First-principles data

Task: estimate the rev-vdW-DF2 result for neutral antisite tantalum on the aluminum sublattice in AlIrTa (P-62m) (27-atom cell).
Answer: density of states within about 0.4 eV of the Fermi level 0.499 states/eV per atom